First-principles data

* gaseous Zr(O)H2⁺, doublet, rearranged, cation of: dihydridooxozirconium: ωB97X-D3(BJ) Hirshfeld spin population on each H atom 0.00
* gaseous TaH2Cl3⁺, doublet, rearranged, cation of: trichlorodihydridotantalum: ωB97X-D3(BJ) Hirshfeld spin population on each H atom 0.03, lowest Hirshfeld spin population on one Cl atom 0.01, highest Hirshfeld spin population on one Cl atom 0.03